Computed values

DFT (r2SCAN) run on Co2 Ga2 Sr1 [No. 129], (100) facet, d_slab = 4.2 Å (remark: doubtful) finished: work function = 2.65 eV
DFT-PBEsol run on Ga2 Mn2 Ni1 Pd9 [No. 65], mid pair finished: density of states within about 0.4 eV of the Fermi energy = 0.909 states/eV per atom, spin polarization around the Fermi energy = -1.30 %, highest spin magnetic moment among all atomic sites = 3.747 μ_B
hybrid DFT (HSE06) run on Cu1 Ni3 Sn3 [No. 8], (010) facet, d_slab = 4.0 Å finished: density of states within about 0.2 eV of the Fermi energy = 0.459 states/eV per atom
DFT (r2SCAN) run on Cd5 S5 Te1 Zn1 [No. 8], In atom occupying a Cd lattice site (site 2 of 5), dopant: In, 10% (remark: doubtful: the k-mesh, or the interpolation on it, may be too coarse) finished: average nearest-neighbor distance at the 4-coordinate dopant site = 2.674 Å
DFT (r2SCAN) run on Sr2Zn4GeSi3 [P-4m2], neutral Si-on-Zn antisite (site 3 of 3), 30-atom cell, from the pure elements finished: formation enthalpy = 0.72 eV
r²SCAN+D3(BJ) run on Li2IrI2Br4 [C2/m] finished: atomic volume = 26.8 Å3/atom
hybrid DFT (HSE06) run on strontium metasilicate [No. 33], Ge atom occupying a Si lattice site, 1 in every 8 substituted finished: calculated maximum gap around the Fermi energy = 5.912 eV, calculated highest occupied to lowest unoccupied eigenvalue gap = 5.912 eV
DFT-PBEsol run on Au1 Cu4 Hf1 [No. 216] finished: atomic volume = 13.4 Å3/atom
DFT (r2SCAN) run on PtAuGa2 [P-3m1], Cu substituting for Au, 1 in 9 finished: substitution energy E_sub = 0.50 eV
LDA+U run on Fe1 Na1 O8 Se2 [No. 12] finished: M_tot per cell = 15 μ_B, highest spin magnetic moment among all atomic sites = 4.186 μ_B
r²SCAN+SOC run on Ru4 Sb12 Sr1 [No. 204], As atom occupying a Sb lattice site, 1 in every 24 substituted (remark: doubtful: it includes the strain energy of another functional's geometry) finished: substitution energy E_sub = 0.03 eV
hybrid DFT (HSE06) run on O4 Pb1 Zr1 [No. 109], (110) facet, d_slab = 4.9 Å finished: average nearest-neighbor distance = 2.005 Å, distance between the top and bottom atomic planes of the slab = 4.542 Å, smallest interatomic separation = 1.944 Å
DFT (r2SCAN) run on Bi1 Ir1 Sb1 [No. 14], (100) facet, d_slab = 6.1 Å finished: average nearest-neighbor distance = 2.596 Å, distance between the top and bottom atomic planes of the slab = 4.155 Å, smallest interatomic separation = 2.551 Å
DFT-PBEsol run on ordered SrMg1.5Cd0.5SbBi [No. 8] finished: hole effective mass (harmonic mean over directions) = 0.152 mₑ, enthalpy of mixing ΔH_mix from the P3m1 end members SrMg2SbBi and SrCd2SbBi = -2.671 meV atom⁻¹
HLE17 run on CsKPdH2 [I4mm], (110) surface, 6.0 Å film finished: valence band maximum below the vacuum level = 3.36 eV
HSEsol run on Ba2 Cu2 Se5 Th1 [No. 12], (010) facet, d_slab = 6.3 Å finished: calculated lowest direct band-gap energy E_dir = 1.030 eV